Calculated properties

Task: estimate the DFT (r2SCAN) result for Cu6InGe (space group P-6m2).
Answer: states at the Fermi level per eV per atom of its element (Cu 3d) 0.11, states at the Fermi level per eV per atom of its element (In 5s) 0.080, states at the Fermi level per eV per atom of its element (In 5p) 0.52, states at the Fermi level per eV per atom of its element (Ge 4s) 0.081 and states at the Fermi level per eV per atom of its element (Ge 4p) 0.45

Q: What does r²SCAN+rVV10 give for Ba2InAsO (space group P21/m)?
A: The electrons per atom (filled shells, Ba 5p) is 5.9, the band centre from the valence band top (filled shells, Ba 5p) is -13.30 eV, the electrons per atom (filled shells, In 5s) is 1.4, the band centre from the valence band top (filled shells, In 5s) is -4.50 eV, the electrons per atom (filled shells, In 5p) is 1.7 and the band centre from the valence band top (filled shells, In 5p) is -2.11 eV.

Task: estimate the r²SCAN+rVV10 result for RbPaBi2 (space group R-3m).
Answer: energy above hull 3 meV/atom, cohesive energy 3.58 eV/atom, density 7.80 g/cm³ and formation energy with spin-orbit coupling -0.427 eV/atom

Task: estimate the r²SCAN+U+rVV10 result for KMnAsCl6 (space group P312).
Answer: Curie Weiss temperature -2.4 K

Task: estimate the DFT (r2SCAN) result for ZrTi4Rh5 (space group P4/mmm).
Answer: volume 15.3 Å³ per atom

Q: What does DFT (r2SCAN) give for LaMn2Si2B (space group P4/mmm)?
A: The calculated band gap is 0.00 eV.

Task: estimate the DFT (r2SCAN) result for K2Li(SCN)3 (space group Pna21).
Answer: elastic constant (C11) 30.7 GPa, elastic constant (C12) 14.4 GPa, elastic constant (C13) 10.2 GPa, elastic constant (C22) 34.9 GPa, elastic constant (C23) 7.9 GPa and elastic constant (C33) 26.7 GPa

Q: What does DFT (r2SCAN) give for YCoSn (space group Pnma)?
A: The field gradient Vzz (Y) is -3.71 ×10²¹ V/m², the field gradient's asymmetry (Y) is 0.69, the field gradient Vzz (Co) is 3.74 ×10²¹ V/m², the field gradient's asymmetry (Co) is 0.29, the quadrupole coupling size (Co) is 38.0 MHz and the highest NQR line (Co) is 8.07 MHz.